r2SCAN+D3(BJ) gives GaInBr6 (C2) a mean distance from the Br site to its 2 nearest neighbours of 2.616 Å.